Simulation summary

r2SCAN gives LaGeF (space group Cmcm) a mean atomic volume of 20 Å^3/atom.

r2SCAN gives Rb2TaNbO6 (space group Fm-3m) a mean atomic volume of 13 Å^3/atom.